a Si dangling bond (backed by two C and one O) with added H near the interface of SiO2 on 3C-SiC(001) (0.8 Å into the 3C-SiC from interface 1) was studied in r2SCAN meta-GGA (remark: one site in one model; a lower structure may be missing; the same calculation in HSE06 missed its lab check), where its binding energy (positive if bound) relative to interstitial H 3.5 Å into the 3C-SiC (Fermi level at the VBM of 3C-SiC) equals 0.75 eV, its binding energy (positive if bound) relative to interstitial H 3.5 Å into the 3C-SiC (Fermi level at mid-gap of 3C-SiC) equals 2.47 eV and its binding energy (positive if bound) relative to interstitial H 3.5 Å into the 3C-SiC (Fermi level at the CBM of 3C-SiC) equals 3.08 eV.